DFT results

With ωB97M-V/SMD//B3LYP-D4, we obtain for the intermediate minimum on the reaction profile for Si–O scission by HF2⁻ in the water-solvated SiGe model cluster SiH(GeH3)2-OH (3 further explicit waters, etchant at 1 mol/L, associative path; at this point: adduct) a Si(central)–O(leaving) Wiberg index of 0.44, an IAO partial charge of the central Si of 0.85 e, an IAO partial charge of the leaving oxygen atom of -0.81 e and a Wiberg bond index (WBI) for the new Si-F bond of 0.41.
With ωB97M-V/SMD//B3LYP-D4, we obtain for the second transition state in the aqueous cleavage of the Si-O bond of SiF3-OGa(OH)2(H2O) (a cluster model of a silicate of Ga) by OH⁻ (3 further explicit waters, etchant at 1 mol/L, associative path; at this point: H transfer) a Si(central)–O(leaving) Wiberg index of 0.78, an IAO partial charge of the central Si of 1.99 e and an IAO partial charge of the leaving oxygen atom of -1.03 e.
With ωB97M-V/SMD//B3LYP-D4, we obtain for the second TS in the aqueous Si-O bond-breaking reaction between HF and the Si(OH)2F-OSiH3 cluster model of SiO2 (2 further explicit waters, etchant at 1 mol/L, associative path; at this point: H transfer) a Si(central)–O(leaving) Wiberg index of 0.45, an IAO partial charge of the central Si of 1.97 e and an IAO partial charge of the leaving oxygen atom of -0.92 e.
Calculations on the second intermediate in the aqueous cleavage of the Si-O bond of SiF-O at a corner of the prism Si6O9, on the edge between its two triangles, whose other corners bear H (a cluster model of SiO2) by F⁻ (3 further explicit waters, etchant at 1 mol/L, associative path; at this point: adduct) with ωB97M-V/SMD//B3LYP-D4 yield a Si(central)–O(leaving) Wiberg index of 0.57, an IAO partial charge of the central Si of 1.89 e and an IAO partial charge of the leaving oxygen atom of -1.01 e.